We ran PySCF (B3LYP, small basis) on N,N-dimethyltrimethylsilylamine at a temperature of 380 °C and found that its ΔEr on the oxide surface is -0.76 eV, its common logarithm of the selectivity for the oxide surface is 7.67 and its log₁₀ of the coated fraction of the slower-reacting surface is -7.18.
We ran PySCF (B3LYP, small basis) on dichloro(methyl)borane at 100 °C and found that its ΔEr on the oxide surface is -0.48 eV, its common logarithm of the selectivity for the oxide surface is -2.25 and its log10 of the saturation exposure for the hole, in Pa·s is 5.43.